Calculated properties

At the ωB97X-D3(BJ) level, the gas-phase SnH3Cl···BH3 adduct formed prior to ligand exchange to SnH4 and BH2Cl (spin singlet) shows a r_Sn–Cl (bond cleaved in the reaction) of 2.33 Å, a MBO of the Sn–Cl bond that breaks in the reaction of 0.95, a r_B–H (bond cleaved in the reaction) of 1.30 Å, a MBO of the B–H bond that breaks in the reaction of 0.55, a tin–hydrogen distance for the bond that the reaction forms of 1.89 Å and a tin-hydrogen bond order from Mayer analysis for the bond that the reaction forms of 0.40. At the ωB97X-D3(BJ) level, the gas-phase ligand exchange SnCl2 + GeH4 → SnHCl + GeH3Cl shows a length of the first reactant's tin–chlorine bond undergoing reaction of 2.35 Å, a Sn–Cl Mayer bond order in the first reactant (reacting bond) of 1.01, a q_Hirshfeld(Sn) in the first reactant of 0.49 e, a d(Ge–H) of the reacting bond in the second reactant of 1.53 Å, a Mayer bond order of the second reactant's reacting germanium–hydrogen bond of 0.96 and a Hirshfeld partial charge on the Ge atom of the second reactant of 0.24 e. At the ωB97X-D3(BJ) level, the protonolysis reaction SnCl4(g) + CH3CH2OH(g) → Sn(CH3CH2O)Cl3(g) + HCl(g) shows a length of the first reactant's tin–chlorine bond undergoing reaction of 2.28 Å, a Sn–Cl Mayer bond order in the first reactant (reacting bond) of 1.04, a q_Hirshfeld(Sn) in the first reactant of 0.56 e, a d(H–O) of the reacting bond in the second reactant of 0.96 Å and a Mayer bond order of the second reactant's reacting hydrogen–oxygen bond of 0.98.